ordered Zr0.5Ti0.5As (space group P63mc, #186), (11-20)-oriented surface, 9.2-Å-thick slab / PET-MAD-S 1.6 (machine-learned potential) / surface energy per unit area: 1.56 J m-2
NaIrS2 (space group R-3m, #166) / DFT-PBEsol / calculated largest energy gap near the Fermi level: 0.934 eV / calculated highest occupied to lowest unoccupied eigenvalue gap: 0.934 eV
TiRhAs, (110) surface slab, thickness: approx. 8 Å, indexing: ordered cell, substitution: P for outermost As / DFT-r2SCAN / ionisation energy: 4.04 eV
chalcopyrite ZnSnP2 (space group I-42d, #122), Re_Zn, 1-in-8 replacement / DFT-PBEsol (remark: doubtful) / total magnetic moment per cell: 0.254 μ_B / highest spin moment of any atom: 0.057 μ_B
In3Ga3As2Sb4 (space group P3m1), Pb substituting for In (site 1 of 3), 1 in 9 / MS1 (remark: doubtful: it includes the strain energy of another functional's geometry) / substitution energy: 0.78 eV
ordered In0.6Ga0.4Te (space group C2/m, #12), (010)-oriented surface, 8.5-Å-thick slab / DFT-HSE06 (remark: doubtful: it includes the strain energy of another functional's geometry) / surface energy per unit area: 0.17 J m-2
A15 V3Pd / rev-vdW-DF2 / near-Fermi-level density of states (DOS, window half-width ≈ 0.4 eV): 1.359 states/eV per atom
Ta2V3Co (space group R-3m, #166) / MS-B86bl / near-Fermi-level density of states (DOS, window half-width ≈ 0.4 eV): 1.068 states/eV per atom
Zn2CdTe3 (space group Cmc21, #36), (100)-oriented surface, 13.1-Å-thick slab / SG4 / electron affinity χ: 3.59 eV
Fe8Pt (space group I4/mmm, #139), (100)-oriented surface, 17.1-Å-thick slab / HISS / near-Fermi-level density of states (DOS, window half-width ≈ 0.2 eV): 0.259 states/eV per atom / spin polarisation near the Fermi level: -29.44 % / highest spin moment of any atom: 3.366 μ_B
CdZn5O6 (space group Cm, #8) / TASK / calculated largest energy gap near the Fermi level: 1.582 eV / calculated highest occupied to lowest unoccupied eigenvalue gap: 1.582 eV
Mg4Au3Cu (space group R-3m, #166), (11-20)-oriented surface, 11.4-Å-thick slab / DFT-PBEsol / calculated energy band gap: 0.00 eV